Computed values

Q: What does DFT (PBE) give for SnO (tin monoxide) (space group F4̄3m, No. 216) (remark: doubtful: it includes the strain energy of another functional's geometry)?
A: The relative total energy (Cmc21 phase taken as zero) is 338.0 meV/atom.

Q: What does DFT (PBE) give for BiPd (space group P63/mmc) (remark: doubtful)?
A: The relative total energy (Cmc21 phase taken as zero) is -16.20 meV/atom.